Calculated properties

D019 Ti3Sn [P63/mmc], Ta substituting for Sn, 1 in 6
functional: r²SCAN+SOC
substitution energy E_sub: 1.7 eV